a-InGaZnO₄ (low density, 5.24 g/cc), In atom (bonded to 4 O; 3.98 Å from the defect) at an O vacancy (charge 0; the missing O was bonded to 2 Ga and 1 Zn; nearest metals Zn at 1.5 Å, Ga at 1.5 Å, Ga at 2.6 Å, In at 3.3 Å and In at 3.8 Å) by HSE06 on r2SCAN geometries (remark: such values missed their lab check, which had only other elements; a learned potential made the glass; includes a lasting rearrangement of the glass) => ¹¹⁵In quadrupole coupling C_Q (eQV_zz/h) 359 MHz